First-principles data

DFT-PBEsol predicts that monoclinic La4 Ni1 Pd3 Zn2 (Cm, no. 8) has an isotropic aggregate VP of 3.720 km/s, a transverse acoustic velocity vT in polycrystalline form of 1.665 km/s and a Debye temperature from elastic wave velocities of 201.2 K.
DFT-PBEsol gives monoclinic Ca3 P3 S2 Te1 Y3 (Cm, no. 8) an isotropic aggregate VP of 5.671 km/s, a transverse acoustic velocity vT in polycrystalline form of 3.386 km/s and a Debye temperature from elastic wave velocities of 387.9 K.